Simulation summary

HSE06 predicts that C on O's site in monoclinic HfO2 (space group P21/c) (charge +1, spin 1/2, on the O site with 3 Hf at a mean 2.08 Å, about C1 symmetry, nucleus: Hf with 7 O at 2.05 to 2.24 Å, 3.03 Å from the atom with the most spin) (remark: the isotropic part lacks core polarization) has a ¹⁷⁷Hf Fermi contact hyperfine interaction of 8.32 MHz and a ¹⁷⁷Hf anisotropic hyperfine parameter b (A∥ = a + 2b) of 0.90 MHz.